When Ti2Pt2InSb (I-42d) ((001) plane strained biaxially by -1.2%) is calculated with DFT-PBEsol, the hole conductivity effective mass (directional harmonic mean) is 0.810 mₑ, the elastic strain energy is 3.576 meV atom⁻¹ and the mean in-plane normal stress in the tension-positive convention is -2.376 GPa.

When NaHf2N3 (P-3m1) is calculated with DFT (LDA) (remark: doubtful), the hole conductivity effective mass (directional harmonic mean) is 0.451 mₑ.

We ran hybrid DFT (HSE06) on monoclinic AlNbO4 (C2/m) (remark: doubtful) and found that its hole conductivity effective mass (directional harmonic mean) is 2.826 mₑ.

When C4H4N8O2 (P21/c) (-2.4% uniaxial strain along [001]) is calculated with rVV10, the hole conductivity effective mass (directional harmonic mean) is 2.727 mₑ.

We ran mBJ on CaSi2O5 (C2/c) (lattice parameters set to CaGe2O5 values) (remark: doubtful) and found that its hole conductivity effective mass (directional harmonic mean) is 3.332 mₑ.

When LaYScAlO6 (R3) is calculated with DFT-PBEsol, the hole conductivity effective mass (directional harmonic mean) is 1.796 mₑ.

We ran TASK on C10H14O4Pt (P-1) (at 1.5 GPa) (remark: doubtful) and found that its hole conductivity effective mass (directional harmonic mean) is 2.174 mₑ.

We ran r2SCAN+D3(BJ) on CaIrO3-type MgSiO3 (-1.2% uniaxial deformation along [100]) (remark: doubtful) and found that its hole conductivity effective mass (directional harmonic mean) is 1.205 mₑ.

We ran r2SCAN+D3(BJ) on HfSSe (C2/m) (at p = 3 GPa) and found that its hole conductivity effective mass (directional harmonic mean) is 0.462 mₑ.

When Pb4Zr3TiO12 (P4/mmm) (at p = 2 GPa) is calculated with DFT-PBEsol, the hole conductivity effective mass (directional harmonic mean) is 0.441 mₑ.

When AgGaS2 (P3m1) (+3% uniaxial strain along [11-20]) is calculated with DFT (r2SCAN), the hole conductivity effective mass (directional harmonic mean) is 0.598 mₑ, the elastic strain energy is 2.858 meV atom⁻¹ and the uniaxial stress (tension positive) is 1.587 GPa.

When RbCuF6 (R-3m) is calculated with DFT (LDA), the hole conductivity effective mass (directional harmonic mean) is 4.690 mₑ.

We ran r2SCAN+D3(BJ) on stibnite Sb2S3 (+0.75% uniaxial deformation along [001]) and found that its hole conductivity effective mass (directional harmonic mean) is 0.611 mₑ, its elastic strain energy is 0.120 meV atom⁻¹ and its uniaxial stress (tension positive) is 0.267 GPa.

When BaSrPBr (R3m) is calculated with DFT-PBEsol (remark: doubtful), the hole conductivity effective mass (directional harmonic mean) is 0.782 mₑ.

When Ga8P7Sb (I-42m) is calculated with PBEsol+D3(BJ), the hole conductivity effective mass (directional harmonic mean) is 0.193 mₑ.

We ran DFT (r2SCAN) on MgLaAlO4 (Aem2) (remark: doubtful) and found that its hole conductivity effective mass (directional harmonic mean) is 1.541 mₑ.

When Cd3Hg5O8 (P1) (at 6 GPa) is calculated with rev-vdW-DF2 (remark: doubtful), the hole conductivity effective mass (directional harmonic mean) is 1.100 mₑ.

When Na2SiN2 (C2/m) is calculated with MGGAC (remark: doubtful), the hole conductivity effective mass (directional harmonic mean) is 2.054 mₑ.

We ran DFT-PBEsol on C6H8Cl2N2Pd (P2/c) and found that its hole conductivity effective mass (directional harmonic mean) is 1.063 mₑ.

We ran DFT-PBEsol on Li3NbS2Se2 (Cmm2) ((100) plane strained biaxially by -0.8%) (remark: doubtful) and found that its hole conductivity effective mass (directional harmonic mean) is 1.759 mₑ.

When Al2PAs (R3m) is calculated with DFT (r2SCAN), the hole conductivity effective mass (directional harmonic mean) is 0.309 mₑ.

We ran DFT-PBEsol on CdSnZn2Te4 (Ama2) (remark: doubtful: the gap is so narrow that the bands may be inverted) and found that its hole conductivity effective mass (directional harmonic mean) is 0.396 mₑ.

When Cd2HgZnS4 (Pm) (biaxially strained by +3% in the (001) plane, cell otherwise fixed) is calculated with DFT-PBEsol, the hole conductivity effective mass (directional harmonic mean) is 0.268 mₑ, the elastic strain energy is 16.69 meV atom⁻¹ and the mean in-plane normal stress in the tension-positive convention is 3.788 GPa.

We ran DFT (r2SCAN) on Al2Ti2O7 (C2/c) (remark: doubtful) and found that its hole conductivity effective mass (directional harmonic mean) is 2.890 mₑ.